Simulation summary

Q: What does DFT-PBEsol give for LaCo2B2 in I4/mmm (under biaxial strain of -2% in the (001) plane) (remark: without LO-TO splitting)?
A: The ω_max(Γ) is 635 cm^-1.